Simulation summary

Task: estimate the ωB97X-D3(BJ) result for gaseous TaF4(OH) (name: tetrafluoro(hydroxo)tantalum).
Answer: zero-point energy 0.603 eV, ω_min (harmonic) 89 cm⁻¹ and highest harmonic frequency ω_max 3908 cm⁻¹

Task: estimate the ωB97X-D3(BJ) result for gaseous RhCp(NCMe)⁻ (doublet, anion of: (acetonitrile)(cyclopentadienyl)rhodium).
Answer: zero-point energy 3.478 eV

Task: estimate the ωB97X-D3(BJ) result for gaseous IrCl2 (name: iridium dichloride).
Answer: zero-point energy 0.061 eV

Task: estimate the ωB97X-D3(BJ) result for gaseous Pd(allyl)F⁻ (doublet, anion of: (allyl)fluoropalladium).
Answer: zero-point energy 1.896 eV

Task: estimate the ωB97X-D3(BJ) result for gaseous SbCl2(SMe)⁺ (doublet, cation of: dichloro(methanethiolato)antimony).
Answer: zero-point energy 1.113 eV, ω_min (harmonic) 40 cm⁻¹ and highest harmonic frequency ω_max 3193 cm⁻¹

Task: estimate the ωB97X-D3(BJ) result for gaseous MoO(Me-amd)2⁻ (doublet, anion of: bis(N,N'-dimethylacetamidinato)oxomolybdenum) (remark: the ion is at best metastable).
Answer: zero-point energy 7.191 eV

Q: What does ωB97X-D3(BJ) give for gaseous IrF3⁺ (doublet, cation of: iridium trifluoride) (remark: a ground state's spin is unsure)?
A: The zero-point energy is 0.182 eV.

Task: estimate the ωB97X-D3(BJ) result for gaseous FeO(OH)⁻ (quintet, anion of: hydroxooxoiron).
Answer: zero-point energy 0.380 eV

Task: estimate the ωB97X-D3(BJ) result for gaseous TaF5(py)⁺ (doublet, cation of: pentafluoro(pyridine)tantalum).
Answer: zero-point energy 2.735 eV

Q: What does ωB97X-D3(BJ) give for gaseous GeH2(CO)⁺ (doublet, cation of: carbonyldihydridogermanium)?
A: The zero-point energy is 0.595 eV, the ω_min (harmonic) is 240 cm⁻¹ and the highest harmonic frequency ω_max is 2347 cm⁻¹.

Task: estimate the ωB97X-D3(BJ) result for gaseous PtS2⁺ (quartet, rearranged, cation of: platinum disulfide) (remark: a ground state's spin is unsure).
Answer: zero-point energy 0.066 eV

Task: estimate the ωB97X-D3(BJ) result for gaseous In(dmae)⁺ (doublet, cation of: (2-dimethylaminoethoxo)indium).
Answer: zero-point energy 3.966 eV